With DFT (PBEsol), we obtain for InGaSb2 [P3m1] (-3% biaxial strain in the (10-10) plane) (remark: without LO-TO splitting) a top zone-centre optical mode of 210 cm^-1.
Calculations on InGaAlSb3 [Imm2] (uniaxial strain ε = +0.5% along [001]) with PET-MAD-S 1.6 (machine-learned potential) (remark: without LO-TO splitting) yield a top zone-centre optical mode of 317 cm^-1.